Calculated properties

CuNi2GeO6 in R3 was studied in AM05, where its density of states within about 0.4 eV of the Fermi energy equals 0.663 states/eV per atom, its degree of spin polarisation around E<sub>F</sub> equals -1.25 % and its largest single-site spin moment (m<sub>max</sub>) equals 1.203 μB.
A sheet of tolbachite (CuCl2) in C2/m (1 layer) was studied in r2SCAN+D3(BJ), where its ionisation energy equals 7.10 eV.
Ti3VGe4Si4 in C2 was studied in PBEsol, where its density of states within about 0.4 eV of the Fermi energy equals 0.344 states/eV per atom.
Within AM05, cubic Cr<sub>4</sub>ScW in F-43m (remark: doubtful: it includes the strain energy of another functional's geometry) is found to have a formation energy from the elements of 0.06 eV per atom.
Within r2SCAN+rVV10, tetragonal GaHfPdRu(100) surface in I-4m2 (10.5 Å film) is found to have a γ<sub>surf</sub> of 2.37 J/m².
The (110) surface of Sc2IrCo in Fm-3m (6.7 Å film) was studied in PBEsol, where its WF equals 4.16 eV.
Within LDA, monoclinic As<sub>2</sub>Ga<sub>3</sub>InN<sub>2</sub>(010) surface in Cm (7.2 Å film) (remark: doubtful: it includes the strain energy of another functional's geometry) is found to have a γ<sub>surf</sub> of 0.10 J/m².
Within r2SCAN+SOC, palladium at the silver position (13-fold site) in tetragonal Ag<sub>4</sub>CuIn in P4/mmm (1 in 16) (remark: doubtful: it includes the strain energy of another functional's geometry) is found to have a substitution energy of -0.45 eV.
Within HSE06, a neutral rhodium-on-magnesium antisite defect in tetragonal BMgPtRh<sub>2</sub> in P4/mmm (30-atom cell, from the pure elements) (remark: doubtful: it includes the strain energy of another functional's geometry) is found to have a ΔE<sub>f</sub> of 3.63 eV.
AgZnCdGaTe4 in Pm was studied in PBEsol, where its aggregate shear-wave velocity V<sub>S</sub> equals 1.626 km/s and its Debye temperature from elastic constants equals 174.1 K.
Within r2SCAN+SOC, germanium at the aluminum position in rhombohedral AlInTe<sub>3</sub> in R3m (1 in 7) is found to have a density of states within about 0.4 eV of the Fermi energy of 0.272 states/eV per atom.
Within PBEsol+SOC, a neutral Np vacancy in NpAs2 in P4/nmm (24-atom cell) (remark: doubtful) is found to have a total spin moment per cell of 14.9 μB.